Computed values

Calculations on a surface W atom (bonded to 10 W, and to 5 C of the adsorbate; 0.3 Å above the adsorbate-free surface's top heavy atom) beside the adsorbed product of the step C5H5* → C5H4* + H* (earlier: Cp is adsorbed alone) on bare W(110) surface (adsorbed at a surface density of 0.88 × 10¹⁴ per cm²) with r2SCAN on r2SCAN+rVV10 geometries (remark: the product may have lower forms) yield a ground-state Bader charge of W of 0.44 e and a Bader charge of W with the core hole (hole charge included) of -0.10 e.